When orthorhombic In4Au8Zr5Hf3 (#38) is calculated with DFT-HSE06, the ΔH_f is -0.6 eV atom⁻¹.
When tetragonal Ru3MoV2 (#123) is calculated with DFT-HSE06 (remark: doubtful: it includes the strain energy of another functional's geometry), the ΔH_f is -0.2 eV atom⁻¹.
When BiSb3O2S4 (Cm) is calculated with DFT-PBEsol, the ΔH_f is -0.6 eV atom⁻¹.
When cubic Pb3SnCo8Mn4 (#221) is calculated with r2SCAN+rVV10, the ΔH_f is 0.1 eV atom⁻¹.
We ran DFT-PBEsol on tetragonal Cr2V3 (#139) and found that its ΔH_f is -0.1 eV atom⁻¹.
We ran DFT-HSE06 on cubic FeAgCs2Cl6 (remark: not the ground state) and found that its ΔH_f is -1.5 eV atom⁻¹.
We ran DFT-r2SCAN on triclinic KCN6O2 (#2) and found that its ΔH_f is 0.0 eV atom⁻¹.
We ran PET-OMat-S (machine-learned potential) on Ba2PtSi (Amm2) and found that its ΔH_f is -0.6 eV atom⁻¹.